Computed values

Zr2CS MAX phase (P63/mmc, no. 194) (ion: S, by: vacancy, directions: 1) was studied in a learned potential (on structures that it relaxed and DFT didn't), where its migration barrier for S by vacancies along the easiest path, by a learned potential equals 2.92 eV.